According to GGA-PBEsol, the band of the bend of GeH bonded to Ge and two Si (the lower in wavenumber of 2 such; one mode per cell) at the reacting site after the step H2O(g) → OH* + H* (at the two atoms of one dimer (bare Ge and bare Ge)) on otherwise H-covered Si(001)-2×1 (2.4 nm² cell) (remark: not checked against measurements; the product may have lower forms) has an IR intensity per cell with the field normal to the surface of 0.3 km/mol.
According to r²SCAN+rVV10, the band of the Si-O stretch of OH bonded to Si (mixed with the motion of the slab's own bonds; bend of OH bonded to Si; 2 modes per cell) at the reacting site after the step O-H* + SiH2I2 → O-SiH2I* + HI on alpha-cristobalite SiO2 (101) surface carrying 4.9 × 10¹⁴ single silanols/cm² (1.6 nm² cell) (remark: not checked against measurements; the product may have lower forms) has an IR intensity per cell with the field normal to the surface of 64 km/mol.